DFT results

According to r2SCAN meta-GGA, a Te substitutional on As in Fr3Cu3As2 (francium copper arsenide) (No. 166) (substituted fraction x = 1/8) has a unit-cell parameter a of 6.480 angstrom, a lattice constant c of 21.55 angstrom, an avg. dopant–NN distance (3 neighbors) of 2.531 angstrom and a relative variation of the volume per atom of 1.528 %.
According to r2SCAN meta-GGA, PrRu2P2 (praseodymium ruthenium phosphide) (No. 139) (remark: doubtful: it relaxed to a cell whose proportions differ from the given one's by over 8%) has a density of states within about 0.4 eV of the Fermi energy of 0.684 states/eV per atom, a spin polarization ratio near the Fermi energy of 38.80 % and a max. atomic spin moment ms of 2.095 μB.